DFT results

| Formula | System | Theory | WBI of the Zn–Se bond to the leaving group | Intrinsic atomic orbital partial charge on the central zinc atom [e] | Leaving Se atom charge (IAO) [e] | WBI(Zn–O, forming) |
|---|---|---|---|---|---|---|
| transition state of OH⁻-mediated Zn-Se bond scission in Zn(OH)(H2O)2-SeH (a ZnSe cluster model) in aqueous solution | 3 further explicit waters, etchant at 1 mol/L, hydrolysis; at this point: Zn-O forms and Zn-Se breaks | ωB97M-V/SMD//B3LYP-D4 | 0.04 | 1.52 | -0.92 | 0.10 |